compound; symmetry; method; E_f [eV atom⁻¹]
AgTiF6; P-1, No. 2; r2SCAN; -2.77